DFT results

Crystal	Symmetry	System	Functional	Result
α-As2Te3	-	gallium substitutional on arsenic, Wyckoff letter i, multiplicity 4, bonded to 6 Te, mean bond length 2.88 Å	r2SCAN+rVV10	d_min(Ga–Te), q = 0 2.61 Å; Ga off-site displacement, q = 0 0.81 Å
zinc telluride (ZnTe)	-	gallium substitutional on zinc	DD-RSH-CAM	d_min(Ga–Te), q = +1 2.62 Å; Ga off-site displacement, q = +1 0.01 Å; d_min(Ga–Te), q = -1 2.81 Å; Ga off-site displacement, q = -1 2.02 Å
tellurantimony (Sb2Te3)	-	gallium substitutional on antimony	DD-RSH-CAM	d_min(Ga–Te), q = 0 2.78 Å; Ga off-site displacement, q = 0 0.16 Å; d_min(Ga–Te), q = -2 2.97 Å; Ga off-site displacement, q = -2 0.04 Å
rhombohedral Bi2Te3	R-3m	gallium substitutional on bismuth	DD-RSH-CAM	d_min(Ga–Te), q = 0 2.70 Å; Ga off-site displacement, q = 0 0.69 Å